{"formula": "C18H26Cl2N2", "sg": "P-1", "xc": "r2SCAN+rVV10", "average Bader charge of C [e]": 0.12, "average Bader charge of H [e]": 0.08, "average Bader charge of N [e]": -1.37, "average Bader charge of Cl [e]": -0.78}
{"formula": "La4CoBiSb", "sg": "Cmcm", "xc": "r2SCAN+rVV10", "average Bader charge of La [e]": 1.23, "average Bader charge of Co [e]": -1.35, "average Bader charge of Bi [e]": -1.73, "average Bader charge of Sb [e]": -1.82}
{"formula": "LaPdZn11", "sg": "C2/m", "xc": "r²SCAN", "average Bader charge of La [e]": 1.40, "average Bader charge of Pd [e]": -0.81, "average Bader charge of Zn [e]": -0.05}
{"formula": "TaMnRu2", "sg": "P4/mmm", "xc": "r²SCAN", "average Bader charge of Ta [e]": 1.32, "average Bader charge of Mn [e]": 0.68, "average Bader charge of Ru [e]": -1.00}
{"formula": "TiRhPdZn", "sg": "F-43m", "xc": "r²SCAN", "average Bader charge of Ti [e]": 1.53, "average Bader charge of Rh [e]": -0.98, "average Bader charge of Pd [e]": -0.83, "average Bader charge of Zn [e]": 0.28}
{"formula": "Ti3Ni4", "sg": "R-3", "xc": "r²SCAN", "average Bader charge of Ti [e]": 1.41, "average Bader charge of Ni [e]": -1.06}
{"formula": "RbSe6", "sg": "C2/c", "xc": "r2SCAN+rVV10", "average Bader charge of Rb [e]": 0.81, "average Bader charge of Se [e]": -0.13}
{"formula": "MgCoZn2", "sg": "I4/mmm", "xc": "r²SCAN", "average Bader charge of Mg [e]": 1.58, "average Bader charge of Co [e]": -0.73, "average Bader charge of Zn [e]": -0.42}
{"formula": "YMgAgAl", "sg": "F-43m", "xc": "r²SCAN", "average Bader charge of Y [e]": 1.46, "average Bader charge of Mg [e]": 1.52, "average Bader charge of Ag [e]": -1.50, "average Bader charge of Al [e]": -1.48}
{"formula": "Ca2HgTe4O10Cl2", "sg": "P-1", "xc": "r²SCAN", "average Bader charge of Ca [e]": 1.66, "average Bader charge of Hg [e]": 1.06, "average Bader charge of Te [e]": 2.33, "average Bader charge of Cl [e]": -0.68, "average Bader charge of O [e]": -1.24}
{"formula": "Sr2AuF6", "sg": "Cmce", "xc": "r²SCAN", "average Bader charge of Sr [e]": 1.73, "average Bader charge of Au [e]": 1.18, "average Bader charge of F [e]": -0.77}
{"formula": "L12 TaRh3", "sg": "Pm-3m", "xc": "r²SCAN", "average Bader charge of Ta [e]": 1.59, "average Bader charge of Rh [e]": -0.53}
{"formula": "Sb2AsSe", "sg": "Cm", "xc": "r2SCAN+rVV10", "average Bader charge of Sb [e]": 0.54, "average Bader charge of As [e]": -0.45, "average Bader charge of Se [e]": -0.64}
{"formula": "BaZnSn2S6", "sg": "C2/c", "xc": "r2SCAN+rVV10", "average Bader charge of Ba [e]": 1.55, "average Bader charge of Zn [e]": 0.96, "average Bader charge of Sn [e]": 1.64, "average Bader charge of S [e]": -0.96}
{"formula": "AgAuZn3", "sg": "Cmcm", "xc": "r²SCAN", "average Bader charge of Ag [e]": -0.04, "average Bader charge of Au [e]": -0.78, "average Bader charge of Zn [e]": 0.28}
{"formula": "Fe10AlB3", "sg": "Fm-3m", "xc": "r²SCAN", "average Bader charge of Fe [e]": 0.13, "average Bader charge of Al [e]": 1.46, "average Bader charge of B [e]": -0.92}
{"formula": "CaLa3In12", "sg": "P4/mmm", "xc": "r²SCAN", "average Bader charge of Ca [e]": 1.29, "average Bader charge of La [e]": 1.23, "average Bader charge of In [e]": -0.41}
{"formula": "Nb5ZnSn3", "sg": "P6_3/mcm", "xc": "r²SCAN", "average Bader charge of Nb [e]": 0.69, "average Bader charge of Zn [e]": -0.70, "average Bader charge of Sn [e]": -0.92}
{"formula": "Cr5O8", "sg": "C2/m", "xc": "r2SCAN+U", "average Bader charge of Cr [e]": 1.89, "average Bader charge of O [e]": -1.18}
{"formula": "Fr2PCl7", "sg": "Fm-3m", "xc": "r2SCAN+rVV10", "average Bader charge of Fr [e]": 0.90, "average Bader charge of P [e]": 1.80, "average Bader charge of Cl [e]": -0.52}
{"formula": "Mg2Zn2As3", "sg": "C2/m", "xc": "r²SCAN", "average Bader charge of Mg [e]": 1.64, "average Bader charge of Zn [e]": 0.54, "average Bader charge of As [e]": -1.45}
{"formula": "CaPd2Sn", "sg": "R-3m", "xc": "r²SCAN", "average Bader charge of Ca [e]": 1.42, "average Bader charge of Pd [e]": -0.80, "average Bader charge of Sn [e]": 0.18}
{"formula": "Rb3AlSb2", "sg": "Ibam", "xc": "r2SCAN+rVV10", "average Bader charge of Rb [e]": 0.72, "average Bader charge of Al [e]": 1.55, "average Bader charge of Sb [e]": -1.86}
{"formula": "Zn2In2Sn", "sg": "P2/m", "xc": "r²SCAN", "average Bader charge of Zn [e]": -0.10, "average Bader charge of In [e]": 0.19, "average Bader charge of Sn [e]": -0.18}